DFT results

Task: estimate the HSE06-D3(BJ)//r²SCAN+rVV10 with a ωB97M-V cluster correction result for the etch step (*Ge)(*Si)SiCl2 → the surface without it + SiCl2(g) (SiCl2 leaving; once the site has reacted with 1 Cl2) on Si₀.₅Ge₀.₅(100)-(2×1), with one Cl on each dimer atom (1.22 nm² slab cell) (remark: r2SCAN+rVV10 missed its lab check on desorption; includes the strain of a crowded layer; one random arrangement of the alloy).
Answer: reaction energy with the separated products as the final state 1.98 eV and energy to desorb the gaseous product 0.35 eV

Q: What does rev-vdW-DF2 give for H₂S on O-precovered Pt(111) (quarter monolayer, fcc hollows, 2×2 periodicity) (associative (non-dissociative) adsorption at 0.94 nm⁻²) (remark: not checked against measurements)?
A: The adsorption energy (negative if bound) is -1.10 eV.

Q: What does transition-state theory on rev-vdW-DF2//r²SCAN+rVV10 give for the reaction O-H* + MoOCl4 → O-MoOCl3* + HCl at a full inhibitor layer of butylphosphonic acid (bound by BuPO3H2 + OH* → PC4H10O3* + H2O; 3.4 per nm²) on amorphous SiO2 with 4.1 OH per nm² (1.45 nm² cell, gas at 10 Pa) (remark: not checked against measurements; from a constrained structure, not a true saddle; one patch of a glass that a learned potential made; the slab has a lower form; the true top may be higher; with estimated vibrations)?
A: The common logarithm of the net per-site reaction rate in s⁻¹ at 250 °C, competition from other reactions ignored is -23.5, the common logarithm of the net per-site reaction rate in s⁻¹ at 400 °C, competition from other reactions ignored is -18.5 and the common logarithm of the net per-site reaction rate in s⁻¹ at 550 °C, competition from other reactions ignored is -15.3.

Q: What does RPA+rSE@PBEsol//r²SCAN+rVV10 give for SiH4 adsorbed on amorphous InGaZnO4 with 6.9 OH per nm² (coverage 0.86 per nm², intact) (remark: not checked against measurements; one small patch, and a learned potential made the glass; the surface is metastable, as it has a lower form)?
A: The adsorption energy (negative if bound) is -0.36 eV.

Task: estimate the TASK on r²SCAN geometries result for GaAs:Zn (F-43m, N_Zn = 6.9×10²⁰ cm⁻³, 3.12% of Ga sites) (regularly spaced neutral dopants, constrained to the pristine r2SCAN cell, no SO coupling) (remark: the same calculation in HSE06 missed its lab check).
Answer: theoretical shift in band-gap energy when the undoped host is given as many holes, balanced by a uniform negative background charge 0.009 eV, optical bandgap increase of the undoped host with as many holes in a homogeneous neutralizing background 0.429 eV, optical effective mass m*_opt of the dopant-free host with as many holes and a uniform neutralizing background 0.402 mₑ and ħω_p (unscreened, undoped host with jellium background, equal hole density) 1.54 eV

Task: estimate the HSE06 on r²SCAN geometries result for an O atom (bonded to 1 In and 3 Zn; 3.70 Å from the defect) at an O vacancy (charge +2; the missing O was bonded to 1 In and 3 Zn; nearest metals In at 1.6 Å, Zn at 2.5 Å, Zn at 2.5 Å, Zn at 2.7 Å and Ga at 3.0 Å) in amorphous indium gallium zinc oxide with an atomic ratio of In:Ga:Zn = 1:1:4 (remark: such values missed their lab check; a learned potential made the glass; the sign means little, as η is near 1).
Answer: ¹⁷O quadrupole coupling constant (C_Q) -1.34 MHz

Q: What does rev-vdW-DF2 give for the Ni_Ir defect 0.8 Å beneath the Si-terminated (011) surface of IrSi (cell edges b₀ < a₀ < c₀)?
A: The Ni height above the topmost atoms of the clean surface is -0.84 Å, the off-site relaxation distance of nickel is 0.02 Å, the shortest Ni–Si distance is 2.35 Å, the shortest Ni–Ir distance is 2.74 Å, the partial charge on Ni from Bader analysis is -0.16 e and the maximum displacement of the host atoms is 0.10 Å.

Task: estimate the ωB97M(2)//PBE0-D3(BJ) result for the gas-phase reaction ZrCl4(AsH3) → ZrCl4 + AsH3 (remark: not checked against measurements).
Answer: bond dissociation enthalpy at 298 K 31.3 kJ mol⁻¹

Q: What does r2SCAN give for a C dangling bond (backed by three C, a C on a Si site of the top layer) with added H near the interface of SiO2 on the polar faces of 4H-SiC (model 4) (1.1 Å into the 4H-SiC from its (0001) silicon-face interface with SiO₂ (interface 1)) (remark: one site in one model; shallow levels aren't counted; a lower structure may be missing)?
A: The energetically favored charge state across the whole 4H-SiC bandgap is 0.00 e.

Task: estimate the HSE06 result for an As DB with one Al, one Ga and one In back bond near the Al₂O₃/As-terminated In₀.₅Ga₀.₅As(001) interface (0.8 Å into In₀.₅Ga₀.₅As from its As-terminated (001) underside, which forms interface 2 with Al₂O₃) (remark: one site in one model; one charge is only metastable; the defect moves or rebonds away from this site; the carrier is trapped on other atoms nearby; this method failed its lab check on Si and SiC; includes rebonding).
Answer: defect level above the In₀.₅Ga₀.₅As VBM for a change of charge from 0 to +1 with atoms frozen in the initial-state geometry -0.09 eV and configuration-coordinate difference ΔQ between the +1 and 0 charge states 6.3 amu^½ Å

Q: What does r²SCAN+rVV10 give for an m-ZrO₂ (001) slab in vacuum (P21/c, 6 cation layers) (2 O replaced by NH on each surface per 27 Å² cell) (remark: not checked against measurements; sensitive to the arrangement of H; the k-mesh can miss a band edge)?
A: The χ (bulk CBM, two-surface average) is 1.75 eV.

Task: estimate the harmonic transition-state theory on optB88-vdW//rev-vdW-DF2 result for the decomposition of surface-bound BF₂ to surface-bound BF and F on Mo(321) with 23.4 coadsorbed B atoms per nm² (slab cell with a surface area of 1.11 nm²) (remark: the same calculation in rev-vdW-DF2 missed its lab check on clean surfaces' barriers; the layer has a lower arrangement that the search missed; the barrier may be too high, as the path starts above the reactants' lowest state; the surface itself rearranges; the layer rearranges into a lower form than its reference).
Answer: 200 °C forward rate constant, log10(k/s⁻¹) 0.0, 300 °C forward rate constant, log10(k/s⁻¹) 2.1 and 400 °C forward rate constant, log10(k/s⁻¹) 3.7

Q: What does r2SCAN give for Cu-decorated (213̄1) twin boundary in hcp Ru (solute at its minimum-energy site, area per solute 0.93 nm²)?
A: The shortest Cu–Ru interatomic distance involving the solute is 2.40 Å, the Bader partial charge of the Cu impurity atom is 0.02 e and the volume of the Voronoi polyhedron around the Cu solute is 13.9 Å³.

Q: What does optB88-vdW//rev-vdW-DF2 give for CO_ads on iridium (111) (remark: the same calculation in rev-vdW-DF2 missed its lab check)?
A: The adsorption energy E_ads (negative = bound) is -2.13 eV and the formation energy E_f with respect to gaseous CH₄, H₂O and H₂ is 0.50 eV.

Q: What does ωB97M-V/SMD//B3LYP-D4 give for the fourth transition state in the aqueous cleavage of the Si-N bond of Si(NH2)F2-NH2 (a cluster model of silicon nitride) by HF (3 further explicit waters, etchant at 1 mol/L, associative path; at this point: Si-F forms)?
A: The Wiberg bond order (WBO) of the silicon–nitrogen bond to the leaving group is 0.49, the IAO net charge q(Si) of the central atom is 1.96 e, the intrinsic atomic orbital (IAO) charge of the departing nitrogen is -0.77 e and the bond order (Wiberg) of the nascent Si–F bond is 0.10.

Q: What does RPBE on r²SCAN+rVV10 geometries give for a shorted capacitor of polar (Pca21) Hf0.5Zr0.5O2 (001) between W(110) electrodes (8 cation planes thick, ordered alloy, bcc W strained to fit the film, abrupt single-domain model, polarization counted from cubic fluorite, with 1/6 O removed for each outermost cation at its top interface, polarized toward the top interface) (remark: the same calculation in HSE06 missed its lab check)?
A: The φ_Bn at the interface where P points from the electrode into the film is 1.43 eV, the n-type Schottky barrier with polarisation pointing towards the interface is 1.56 eV, the φ_Bp at the interface where P points from the electrode into the film is 2.74 eV and the Schottky barrier for holes Φ_Bp (P toward the contact) is 2.61 eV.